Simulation summary

CsNbF3 in Pm-3m, No. 221; r2SCAN+D3(BJ); formation energy -2.34 eV/atom
Pd3In in Pm-3m, No. 221, +2% [001] uniaxial strain; DFT (LDA); volume 15.2 Å³/atom
HfTi2Rh3Ni2B in Amm2, No. 38; DFT-r2SCAN; mean distance from Ti to its 13 nearest neighbours 2.740 Å
ZnSiO3 in Ibam, No. 72; DFT-r2SCAN; formation energy -2.44 eV/atom; vs measured: ZnSiO3 (phase not stated): formation enthalpy = -1262 kJ/mol
Cd2Pb2STe3 in P3m1; DFT-r2SCAN; volume 38.0 Å³/atom
NiAl4Si in P4/mmm, No. 123; LAK; density of states within about 0.2 eV of the Fermi level 0.287 states/eV per atom
TiTe4 in P4/mcc, No. 124; HSEsol; density of states within about 0.2 eV of the Fermi level 0.146 states/eV per atom
Bi2OSe2 in C2/m, No. 12; HLE16; mean electronic relative permittivity 8.510; long-wavelength refractive index (mean over directions) 2.917
Na2PbGeSe4 in Cm, No. 8, biaxial ε∥ = +0.75%, (010) plane; PBEsol+D3(BJ); theoretical smallest direct gap 1.421 eV
ZrTiB4 in P6/mmm, 1 + 1 superlattice; DFT (LDA); theoretical band gap 0.00 eV
Ta3N in P-6m2, No. 187; DFT-PBEsol; volume 14.5 Å³/atom
BaMgZn2 in Amm2, No. 38; MACE-MPA-0 (machine-learned potential); shear modulus (Hill average) 11.25 GPa; Young's modulus (Hill average) 29.10 GPa; Poisson's ratio (Hill average) 0.294; longitudinal speed of sound in a polycrystal 2.978 km/s; transverse speed of sound in a polycrystal 1.609 km/s; elastic Debye temperature 176.2 K
BaCaW2S8 in I-4, No. 82; DFT-PBEsol; hole mass (harmonic mean over directions) 1.422 m_e; highest zone-centre vibration of the computed cell 473.9 cm⁻¹
BeAg2GeSe4 in I-4; DFT-PBEsol (remark: doubtful); mean electronic relative permittivity 10.54; long-wavelength refractive index (mean over directions) 3.246
BaAuIn3 in I4mm, No. 107, biaxial ε∥ = +1%, (110) plane; DFT-PBEsol; density of states within about 0.2 eV of the Fermi level 0.401 states/eV per atom; energy relative to the unstrained cell 1.462 meV/atom; mean in-plane stress, positive in tension 0.818 GPa
MgScGaO4 in Imma, No. 74; DFT-PBEsol; formation energy -2.77 eV/atom